First-principles data

DD-PBE0 + transition-state theory with r2SCAN prefactors gives an O vacancy in amorphous InGaZnO4 of low density (5.53 g/cm³) (168-atom sample no. 4) (remark: a learned potential made the glass; not checked against measurements; the highest saddle's energy is only estimated; corrected for the glass's own relaxation) a log10 of the defect diffusion coefficient in cm²/s at 100 °C, with the Fermi level at the CBM and trapping at charge 0 of -34.5, a log10 of the defect diffusion coefficient in cm²/s at 200 °C, with the Fermi level at the CBM and trapping at charge 0 of -27.3, a log10 of the defect diffusion coefficient in cm²/s at 300 °C, with the Fermi level at the CBM and trapping at charge 0 of -22.4 and a log10 of the defect diffusion coefficient in cm²/s at 400 °C, with the Fermi level at the CBM and trapping at charge 0 of -19.0.
HISS + transition-state theory with r2SCAN prefactors predicts that V_O in amorphous In-Ga-Zn-O (In:Ga:Zn = 2:3:1 at. ratio) (model 4 (174 atoms/cell)) (remark: a learned potential made the glass; not checked against measurements; the highest saddle's energy is only estimated; corrected for the glass's own relaxation) has a log10 of the defect diffusion coefficient in cm²/s at 100 °C, with the Fermi level at the CBM and trapping at charge 0 of -24.7, a log10 of the defect diffusion coefficient in cm²/s at 200 °C, with the Fermi level at the CBM and trapping at charge 0 of -19.5, a log10 of the defect diffusion coefficient in cm²/s at 300 °C, with the Fermi level at the CBM and trapping at charge 0 of -16.0 and a log10 of the defect diffusion coefficient in cm²/s at 400 °C, with the Fermi level at the CBM and trapping at charge 0 of -13.6.
HSE06 + transition-state theory with r2SCAN prefactors predicts that interstitial H in amorphous In-Ga-Zn oxide (In:Ga:Zn = 1:3:6) (154-atom sample no. 1) (remark: a learned potential made the glass; the activation energy is too high, to judge by measurements) has a log10 of the defect diffusion coefficient in cm²/s at 100 °C, with the Fermi level at the CBM and trapping at charge -1 of -17.6, a log10 of the defect diffusion coefficient in cm²/s at 200 °C, with the Fermi level at the CBM and trapping at charge -1 of -14.1, a log10 of the defect diffusion coefficient in cm²/s at 300 °C, with the Fermi level at the CBM and trapping at charge -1 of -11.9 and a log10 of the defect diffusion coefficient in cm²/s at 400 °C, with the Fermi level at the CBM and trapping at charge -1 of -10.4.
HSE06 + transition-state theory with r2SCAN prefactors gives V_O in amorphous In-Ga-Zn-O (In:Ga:Zn = 4:1:1 at. ratio) (model 6 (174 atoms/cell)) (remark: a learned potential made the glass; not checked against measurements) a defect diffusivity at 100 °C in charge state +2, as log10(D in cm²/s) of -14.2, a defect diffusivity at 200 °C in charge state +2, as log10(D in cm²/s) of -11.4, a defect diffusivity at 300 °C in charge state +2, as log10(D in cm²/s) of -9.7 and a defect diffusivity at 400 °C in charge state +2, as log10(D in cm²/s) of -8.5.
DD-PBE0 + transition-state theory with r2SCAN prefactors gives an O vacancy in amorphous In-Ga-Zn oxide (In:Ga:Zn = 5:1:6) (162-atom sample no. 2) (remark: a learned potential made the glass; not checked against measurements; corrected for the glass's own relaxation) a defect diffusivity at 100 °C in charge state +2, as log10(D in cm²/s) of -20.9, a defect diffusivity at 200 °C in charge state +2, as log10(D in cm²/s) of -16.5, a defect diffusivity at 300 °C in charge state +2, as log10(D in cm²/s) of -13.6 and a defect diffusivity at 400 °C in charge state +2, as log10(D in cm²/s) of -11.6.
HSE06 + transition-state theory with r2SCAN prefactors predicts that oxygen vacancy in amorphous gallium–zinc oxide (Ga:Zn atomic ratio 1:1) (model 8 (162 atoms/cell)) (remark: a learned potential made the glass; not checked against measurements) has a log10 of the defect diffusion coefficient in cm²/s at 100 °C, with the Fermi level at the CBM and trapping at charge 0 of -30.3, a log10 of the defect diffusion coefficient in cm²/s at 200 °C, with the Fermi level at the CBM and trapping at charge 0 of -23.8, a log10 of the defect diffusion coefficient in cm²/s at 300 °C, with the Fermi level at the CBM and trapping at charge 0 of -19.6 and a log10 of the defect diffusion coefficient in cm²/s at 400 °C, with the Fermi level at the CBM and trapping at charge 0 of -16.7.
DD-PBE0 + transition-state theory with r2SCAN prefactors predicts that V_O in amorphous In-Ga-Zn-O (In:Ga:Zn = 3:1:1 at. ratio) (model 6 (168 atoms/cell)) (remark: a learned potential made the glass; not checked against measurements) has a log10 of the defect diffusion coefficient in cm²/s at 300 °C, with the Fermi level at the CBM and trapping at charge 0 of -15.2 and a log10 of the defect diffusion coefficient in cm²/s at 400 °C, with the Fermi level at the CBM and trapping at charge 0 of -12.9.
HSE06 (relaxed in HSE06) + transition-state theory with r2SCAN prefactors gives interstitial H in non-crystalline In-Ga oxide of metal ratio In:Ga = 1:2 (model 4 (180 atoms/cell)) (remark: a learned potential made the glass; the activation energy is too high, to judge by measurements) a defect diffusivity at 100 °C in charge state +1, as log10(D in cm²/s) of -21.9, a defect diffusivity at 200 °C in charge state +1, as log10(D in cm²/s) of -17.7, a defect diffusivity at 300 °C in charge state +1, as log10(D in cm²/s) of -14.9 and a defect diffusivity at 400 °C in charge state +1, as log10(D in cm²/s) of -13.0.
DD-PBE0 + transition-state theory with r2SCAN prefactors gives H at an interstitial site in amorphous In-Ga-Zn oxide (In:Ga:Zn = 1:1:4 at. ratio) (model 5 (156 atoms/cell)) (remark: a learned potential made the glass; the activation energy is too high, to judge by measurements) a defect diffusivity at 100 °C in charge state +1, as log10(D in cm²/s) of -19.1, a defect diffusivity at 200 °C in charge state +1, as log10(D in cm²/s) of -15.1, a defect diffusivity at 300 °C in charge state +1, as log10(D in cm²/s) of -12.5 and a defect diffusivity at 400 °C in charge state +1, as log10(D in cm²/s) of -10.7.
HISS + transition-state theory with r2SCAN prefactors gives V_O in amorphous In-Ga-Zn-O (In:Ga:Zn = 3:2:1 at. ratio) (model 6 (174 atoms/cell)) (remark: a learned potential made the glass; not checked against measurements; the highest saddle's energy is only estimated) a defect diffusivity at 100 °C in charge state +2, as log10(D in cm²/s) of -21.6, a defect diffusivity at 200 °C in charge state +2, as log10(D in cm²/s) of -17.1, a defect diffusivity at 300 °C in charge state +2, as log10(D in cm²/s) of -14.1 and a defect diffusivity at 400 °C in charge state +2, as log10(D in cm²/s) of -12.0.
HISS + transition-state theory with r2SCAN prefactors predicts that interstitial H in non-crystalline Ga-Zn oxide of metal ratio Ga:Zn = 5:1 (model 4 (174 atoms/cell)) (remark: a learned potential made the glass; the activation energy is too high, to judge by measurements) has a defect diffusivity at 100 °C in charge state +1, as log10(D in cm²/s) of -23.3, a defect diffusivity at 200 °C in charge state +1, as log10(D in cm²/s) of -18.5, a defect diffusivity at 300 °C in charge state +1, as log10(D in cm²/s) of -15.4 and a defect diffusivity at 400 °C in charge state +1, as log10(D in cm²/s) of -13.2.
r2SCAN + transition-state theory gives oxygen vacancy in amorphous Ga2O3 (model 3 (180 atoms/cell)) (remark: a learned potential made the glass; not checked against measurements) a log10 of the defect diffusion coefficient in cm²/s at 100 °C, with the Fermi level at the CBM and trapping at charge 0 of -25.1, a log10 of the defect diffusion coefficient in cm²/s at 200 °C, with the Fermi level at the CBM and trapping at charge 0 of -20.1, a log10 of the defect diffusion coefficient in cm²/s at 300 °C, with the Fermi level at the CBM and trapping at charge 0 of -16.8 and a log10 of the defect diffusion coefficient in cm²/s at 400 °C, with the Fermi level at the CBM and trapping at charge 0 of -14.5.
HISS + transition-state theory with r2SCAN prefactors predicts that an O vacancy in amorphous In-Ga oxide (In:Ga = 1:5) (180-atom sample no. 6) (remark: a learned potential made the glass; not checked against measurements; corrected for the glass's own relaxation) has a log10 of the defect diffusion coefficient in cm²/s at 100 °C, with the Fermi level at the CBM and trapping at charge 0 of -42.3, a log10 of the defect diffusion coefficient in cm²/s at 200 °C, with the Fermi level at the CBM and trapping at charge 0 of -33.5, a log10 of the defect diffusion coefficient in cm²/s at 300 °C, with the Fermi level at the CBM and trapping at charge 0 of -27.7 and a log10 of the defect diffusion coefficient in cm²/s at 400 °C, with the Fermi level at the CBM and trapping at charge 0 of -23.7.
r2SCAN + transition-state theory predicts that V_O in amorphous In-Ga-Zn-O (In:Ga:Zn = 5:1:3 at. ratio) (model 6 (168 atoms/cell)) (remark: a learned potential made the glass; not checked against measurements) has a defect diffusivity at 100 °C in charge state +2, as log10(D in cm²/s) of -14.7, a defect diffusivity at 200 °C in charge state +2, as log10(D in cm²/s) of -11.9, a defect diffusivity at 300 °C in charge state +2, as log10(D in cm²/s) of -10.0 and a defect diffusivity at 400 °C in charge state +2, as log10(D in cm²/s) of -8.8.
HSE06 + transition-state theory with r2SCAN prefactors gives H at an interstitial site in amorphous In-Ga-Zn oxide (In:Ga:Zn = 1:3:2 at. ratio) (model 8 (168 atoms/cell)) (remark: a learned potential made the glass; the activation energy is too high, to judge by measurements) a log10 of the defect diffusion coefficient in cm²/s at 100 °C, with the Fermi level at the CBM and trapping at charge -1 of -17.3, a log10 of the defect diffusion coefficient in cm²/s at 200 °C, with the Fermi level at the CBM and trapping at charge -1 of -13.9, a log10 of the defect diffusion coefficient in cm²/s at 300 °C, with the Fermi level at the CBM and trapping at charge -1 of -11.8 and a log10 of the defect diffusion coefficient in cm²/s at 400 °C, with the Fermi level at the CBM and trapping at charge -1 of -10.3.
DD-PBE0 + transition-state theory with r2SCAN prefactors gives V_O in amorphous In-Ga-Zn-O (In:Ga:Zn = 1:4:1 at. ratio) (model 1 (174 atoms/cell)) (remark: a learned potential made the glass; not checked against measurements; corrected for the glass's own relaxation; a lower path may be missing) a defect diffusivity at 100 °C in charge state +2, as log10(D in cm²/s) of -33.8, a defect diffusivity at 200 °C in charge state +2, as log10(D in cm²/s) of -27.3, a defect diffusivity at 300 °C in charge state +2, as log10(D in cm²/s) of -23.0 and a defect diffusivity at 400 °C in charge state +2, as log10(D in cm²/s) of -20.1.
HISS + transition-state theory with r2SCAN prefactors gives an O vacancy in amorphous In-Ga-Zn oxide (In:Ga:Zn = 2:1:2) (161-atom sample no. 3) (remark: a learned potential made the glass; not checked against measurements) a defect diffusivity at 100 °C in charge state +2, as log10(D in cm²/s) of -22.5, a defect diffusivity at 200 °C in charge state +2, as log10(D in cm²/s) of -18.0, a defect diffusivity at 300 °C in charge state +2, as log10(D in cm²/s) of -15.0 and a defect diffusivity at 400 °C in charge state +2, as log10(D in cm²/s) of -12.9.
r2SCAN + transition-state theory predicts that interstitial H in amorphous Ga-Zn oxide (Ga:Zn = 1:2) (156-atom sample no. 3) (remark: a learned potential made the glass; the activation energy is too high, to judge by measurements) has a log10 of the defect diffusion coefficient in cm²/s at 100 °C, with the Fermi level at the CBM and trapping at charge -1 of -17.8, a log10 of the defect diffusion coefficient in cm²/s at 200 °C, with the Fermi level at the CBM and trapping at charge -1 of -14.2, a log10 of the defect diffusion coefficient in cm²/s at 300 °C, with the Fermi level at the CBM and trapping at charge -1 of -11.9 and a log10 of the defect diffusion coefficient in cm²/s at 400 °C, with the Fermi level at the CBM and trapping at charge -1 of -10.3.
DD-PBE0 + transition-state theory with r2SCAN prefactors gives interstitial H in non-crystalline In-Ga oxide of metal ratio In:Ga = 1:1 (sample-averaged) (remark: a learned potential made the glass; the activation energy is too high, to judge by measurements) a defect diffusivity at 100 °C in charge state +1, as log10(D in cm²/s) of -20.5, a defect diffusivity at 200 °C in charge state +1, as log10(D in cm²/s) of -16.3, a defect diffusivity at 300 °C in charge state +1, as log10(D in cm²/s) of -13.6 and a defect diffusivity at 400 °C in charge state +1, as log10(D in cm²/s) of -11.8.
DD-PBE0 + transition-state theory with r2SCAN prefactors gives oxygen vacancy in amorphous indium–gallium oxide (In:Ga atomic ratio 3:1) (model 6 (180 atoms/cell)) (remark: a learned potential made the glass; not checked against measurements; corrected for the glass's own relaxation) a defect diffusivity at 100 °C in charge state +2, as log10(D in cm²/s) of -18.1, a defect diffusivity at 200 °C in charge state +2, as log10(D in cm²/s) of -14.4, a defect diffusivity at 300 °C in charge state +2, as log10(D in cm²/s) of -12.0 and a defect diffusivity at 400 °C in charge state +2, as log10(D in cm²/s) of -10.4.
DD-PBE0 + transition-state theory with r2SCAN prefactors predicts that interstitial H in amorphous Ga-Zn oxide (Ga:Zn = 2:1) (168-atom sample no. 2) (remark: a learned potential made the glass; the activation energy is too high, to judge by measurements) has a defect diffusivity at 100 °C in charge state +1, as log10(D in cm²/s) of -16.8, a defect diffusivity at 200 °C in charge state +1, as log10(D in cm²/s) of -13.6, a defect diffusivity at 300 °C in charge state +1, as log10(D in cm²/s) of -11.5 and a defect diffusivity at 400 °C in charge state +1, as log10(D in cm²/s) of -10.1.
DD-PBE0 + transition-state theory with r2SCAN prefactors gives an O vacancy in amorphous In-Ga-Zn oxide (In:Ga:Zn = 1:2:1) (mean over samples) (remark: a learned potential made the glass; not checked against measurements) a defect diffusivity at 100 °C in charge state +2, as log10(D in cm²/s) of -22.5, a defect diffusivity at 200 °C in charge state +2, as log10(D in cm²/s) of -18.1, a defect diffusivity at 300 °C in charge state +2, as log10(D in cm²/s) of -15.2 and a defect diffusivity at 400 °C in charge state +2, as log10(D in cm²/s) of -13.1.
HSE06 (relaxed in HSE06) + transition-state theory with r2SCAN prefactors predicts that interstitial H in amorphous In-Ga-Zn oxide (In:Ga:Zn = 10:1:1) (177-atom sample no. 5) (remark: a learned potential made the glass; the activation energy is too high, to judge by measurements) has a defect diffusivity at 100 °C in charge state +1, as log10(D in cm²/s) of -19.2, a defect diffusivity at 200 °C in charge state +1, as log10(D in cm²/s) of -15.4, a defect diffusivity at 300 °C in charge state +1, as log10(D in cm²/s) of -12.9 and a defect diffusivity at 400 °C in charge state +1, as log10(D in cm²/s) of -11.2.